{"compound": "H-Ge(110) surface with each top Ge atom singly terminated", "system": "etch step (*Ge)(*GeH)2GeF + H2O(g) → (*Ge)(*GeH)GeF(OH) + *GeH2 (H2O breaking the Ge-Ge chain bond), 1.36 nm² cell", "method": "HSE06-D3(BJ)//r²SCAN+rVV10 with a ωB97M-V cluster correction", "remark": "r2SCAN+rVV10 missed its lab check on barriers", "forward barrier from the adsorbed state [eV]": 2.12, "TS energy relative to isolated reactants [eV]": 1.83, "reverse activation energy [eV]": 1.07}